First-principles data

Hg₄ZnSe₂Te₃ (space group Imm2) | Stillinger-Weber (force field) | lowest zone-center optical phonon frequency (negative if imaginary) 32.79 cm⁻¹
Rb2LiInF6 (space group Fm-3m) | HSE06 hybrid DFT | lowest zone-center optical phonon frequency (negative if imaginary) 91.94 cm⁻¹
WRu₂Ni (space group I4/mmm), in the unit cell of WCo₂Ni | r2SCAN meta-GGA | lowest zone-center optical phonon frequency (negative if imaginary) 219.8 cm⁻¹
Cs₂SeF₂Cl₄ (space group I4/mmm), +1.5% strain applied along the [110] axis | HSE06 hybrid DFT | lowest zone-center optical phonon frequency (negative if imaginary) -29.10 cm⁻¹
Ga₂AlAs₃ (space group P3m1) | PET-OMat-S (machine-learned potential) | lowest zone-center optical phonon frequency (negative if imaginary) 38.00 cm⁻¹
La2Pd2O3N (space group Fmmm), on the lattice of La2Ni2O3N | r2SCAN meta-GGA | lowest zone-center optical phonon frequency (negative if imaginary) -316.9 cm⁻¹
NbWS3Te (space group P3m1) | HSE06+D3(BJ) | lowest zone-center optical phonon frequency (negative if imaginary) 35.83 cm⁻¹
LaAgAs (space group P6̄m2) | DFT (PBEsol) | lowest zone-center optical phonon frequency (negative if imaginary) 58.72 cm⁻¹
MgCdZnO₃ (space group R3m) | DFT (PBEsol) | lowest zone-center optical phonon frequency (negative if imaginary) 52.50 cm⁻¹
aluminum niobate (space group F4̄3m), pressure: 8 GPa | r2SCAN+D3(BJ)-ATM | lowest zone-center optical phonon frequency (negative if imaginary) -158.7 cm⁻¹ | one-third of the trace of the high-frequency dielectric tensor 2.227 | orientationally averaged refractive index in the long-wavelength limit 1.492 | optical anisotropy Δn (ne − no) 0.000
LuAl (space group Pm3̄m), +0.8% strain applied along the [001] axis | SevenNet-l3i5 (machine-learned potential) | lowest zone-center optical phonon frequency (negative if imaginary) 235.1 cm⁻¹
BaTiAs₂O₈ (space group P3̄) | DFT (PBEsol) | lowest zone-center optical phonon frequency (negative if imaginary) 64.72 cm⁻¹ | one-third of the trace of the high-frequency dielectric tensor 4.047 | orientationally averaged refractive index in the long-wavelength limit 2.012 | optical anisotropy Δn (ne − no) -0.076
MnCoP4 (space group P2/m), on the lattice of MnRuP4 | SevenNet-l3i5 (machine-learned potential) | lowest zone-center optical phonon frequency (negative if imaginary) 125.2 cm⁻¹
TiPtSe4 (space group P-3m1) | rVV10 | lowest zone-center optical phonon frequency (negative if imaginary) 30.20 cm⁻¹
Nb₂Pt₃ (space group Immm) | MACE-MPA-0 (machine-learned potential) | lowest zone-center optical phonon frequency (negative if imaginary) 69.20 cm⁻¹
RbIF₆ (space group R3̄), in the unit cell of CsIF₆ | r2SCAN meta-GGA | lowest zone-center optical phonon frequency (negative if imaginary) -88.89 cm⁻¹ | one-third of the trace of the high-frequency dielectric tensor 2.186 | orientationally averaged refractive index in the long-wavelength limit 1.478 | optical anisotropy Δn (ne − no) 0.022